Crystal & Symmetry & System & Theory & Volume [Å³ per atom] \\
\hline
monoclinic CoCu$_{2}$Al$_{4}$ & C2/m, #12 & under biaxial strain of +3% in the (001) plane & DFT (r2SCAN) & 13.3 \\
Pt9AuSn2 & P4/mmm & - & DFT (r2SCAN) & 16.1 \\
tetragonal tellurium(IV) bromide & I4$_{1}$/amd, #141 & - & r²SCAN+D3(BJ) & 34.3 \\
tetragonal HfPd & P4/nmm, #129 & - & SCAN & 17.7 \\
rhombohedral MoCo$_{3}$Si$_{4}$ & R3, #146 & under biaxial strain of +0.5% in the (0001) plane & DFT-PBEsol & 11.8 \\
Ba2CaO3 & P-3m1 & - & hybrid DFT (HSE06) & 18.6 \\
Ga2TeSe4 & I4/m & -1% uniaxial strain along [001] & DFT (r2SCAN) & 26.7 \\
trigonal Sr$_{3}$Ga$_{3}$Ge$_{2}$TaO$_{14}$ & P321, #150 & under biaxial strain of +2% in the (0001) plane & hybrid DFT (HSE06) & 14.0 \\